{"compound": "magnesium zirconate (MgZrO3)", "space_group": "No. 161", "system": "(11-26) facet", "method": "r²SCAN", "specific surface energy [J/m2]": 1.78}
{"compound": "I4/mmm TiAl3(112) on F-43m AlP(110)", "method": "r²SCAN+rVV10", "remark": "this method failed a lab check: work of separation", "ideal work of separation [J/m2]": 1.67}